First-principles data

B3LYP-D4/C-PCM gives the intermediate in the aqueous cleavage of the In-N bond of InCl2(H2O)-NHIn(OH)2(H2O) (a cluster model of InN) by H2O2 (keeping its O-O bond) (3 further explicit waters, etchant at 1 mol/L, a path on which the metal first binds the new group; at this point: with the bond whole and a new group other than water on the metal) a distance between the central In and the leaving N of 2.210 Å.